Calculated properties

Formula & System & Functional & Remark & Activation barrier (from the adsorbed state) [eV] & Transition-state energy (relative to the separated reactants) [eV] & Reverse barrier (from the adsorbed products) [eV] \\
\hline
a-SiO$_2$, surface OH number density = 4.1 per nm² & etch step (*O)3Si(OH) + HF(g) + NH3(g) → (*O)3SiF + H2O(g) + NH3(g) (HF replacing OH, with NH3 as the proton's relay), Si site with initial Si–O bond lengths of 1.60, 1.63, 1.64 and 1.64 Å, cell area 1.45 nm² & RPBE//r2SCAN+rVV10 & r2SCAN+rVV10 missed its lab check on barriers; a higher saddle may lie on the way; one patch of a glass that a learned potential made; one site of one small amorphous model; the surface is metastable, as it has a lower form & 1.23 & 0.04 & 0.32 \\